First-principles data

compound	method	remark	log₁₀ of the rate coefficient in cm³ molecule⁻¹ s⁻¹ at 100 °C in the high-pressure limit	log₁₀ of the rate coefficient in cm³ molecule⁻¹ s⁻¹ at 200 °C in the high-pressure limit	log₁₀ of the rate coefficient in cm³ molecule⁻¹ s⁻¹ at 300 °C in the high-pressure limit	log₁₀ of the rate coefficient in cm³ molecule⁻¹ s⁻¹ at 400 °C in the high-pressure limit
the gas-phase ligand exchange NiCp(NO) + AlH3 → NiH(NO) + AlH2Cp	transition-state theory with Eckart tunneling on r2SCAN-D4//ωB97X-D3(BJ)	not checked against measurements; in ωB97M-V at 300 °C it's limited by the products' separation, so only an upper bound; spin-contaminated; overstated, as the saddle lies below the reactants	-28.3	-23.7	-20.6	-18.5
the gas-phase oxidative addition RhH(CO)3 + HF → RhH2F(CO)3	transition-state theory with Eckart tunneling on PW6B95-D3(BJ)//ωB97X-D3(BJ)	the same calculation in ωB97M-V missed its lab check on rates; may be far slower at low pressure	-33.1	-28.9	-26.1	-24.2
the gas-phase protolysis Sn(CH3)(NH2)3 + NH3 → Sn(NH2)4 + CH4	transition-state theory with Eckart tunneling on r2SCAN-D4//ωB97X-D3(BJ)	the same calculation in ωB97M-V missed its lab check on rates	-32.5	-28.8	-26.2	-24.4
gas-phase PH3 activation by RhH(CO)3 through oxidative addition to yield RhH2(PH2)(CO)3	transition-state theory with Eckart tunneling on ωB97M-V//ωB97X-D3(BJ)	this method missed its lab check on rates; may be far slower at low pressure	-14.9	-14.6	-14.4	-14.2